Calculated properties

Formula  Space group  Method  Largest principal Born charge of V [e]
monoclinic vanadium sesquioxide  -  derived from Berry phases for the Born charges (r2SCAN+U)  4.06
MnVSbO₆  Pbcn  derived from Berry phases for the Born charges (r2SCAN+U)  5.38
MgCrVO₄  Imma  derived from Berry phases for the Born charges (r2SCAN+U)  4.57
LiV₂O₅  Pmn2₁  derived from Berry phases for the Born charges (r2SCAN+U)  5.22
calcite-type vanadium borate  -  derived from Berry phases for the Born charges (r2SCAN+U)  3.80
KGe₂V₃O₉  P6₃/mmc  derived from Berry phases for the Born charges (r2SCAN+U)  4.41
InV₃O₈  P1  derived from Berry phases for the Born charges (r2SCAN+U)  6.66
In₂V₂O₇  C2/m  derived from Berry phases for the Born charges (r2SCAN)  4.35